Compound	Method	Remark	Result
amorphous Ta0.43Zr0.35La0.22O2.1	DFT-r2SCAN	a learned potential made the glass	static dielectric constant 23.3
amorphous Te0.74Ge0.2Sn0.06	r²SCAN+rVV10	a learned potential made the glass	density 5.526 g/cm³; Young's modulus 20.4 GPa; mean coordination 2.61; mean bond length 2.752 Å; formation energy 0.0378 eV/atom